Calculated properties

Ba₇Cu₄HgIr₄O₂₄ [P2, No. 3]
functional: r2SCAN+U
formation energy: -1.71 eV atom⁻¹

AsAuSr₂ [Fm-3m, No. 225]
functional: r2SCAN+rVV10
formation energy: -1.10 eV atom⁻¹

Al₂Mn [I4/mmm, No. 139], no spin
functional: r2SCAN meta-GGA
formation energy: -0.06 eV atom⁻¹

Fe8GaGe2 [Immm]
functional: r2SCAN meta-GGA
formation energy: 0.01 eV atom⁻¹